a learned potential, which relaxed it where DFT didn't run on Re2O7 (I4/mmm) finished: equilibrium volume predicted by a machine-learned interatomic potential = 12.43 Å³ per atom, energy of formation from structural optimisation using only a machine-learning force field = -1.344 eV/atom, E_hull (ML potential only, no DFT relaxation) = 150 meV/atom
a learned potential, which relaxed it where DFT didn't run on lithium iron palladium nitride LiFe6PdN2 (P4/mmm) finished: equilibrium volume predicted by a machine-learned interatomic potential = 10.99 Å³ per atom, energy of formation from structural optimisation using only a machine-learning force field = -0.142 eV/atom, E_hull (ML potential only, no DFT relaxation) = 31 meV/atom